First-principles data

HfLi2Cl6, chlorine-site sulfur in a sheet, substitution level 1/24 by HSE12s → IP 7.94 eV